Task: estimate the MACE-MPA-0 (machine-learned potential) result for a tantalum atom occupying a vanadium lattice site (Ta_V) in tetragonal IrV (sublattice concentration 1/16).
Answer: substitution energy E_sub -0.17 eV

Task: estimate the r2SCAN result for a gallium atom occupying a silicon lattice site (Ga_Si) in W2Si (I4/mcm, No. 140) (sublattice concentration 1/8).
Answer: substitution energy E_sub 1.22 eV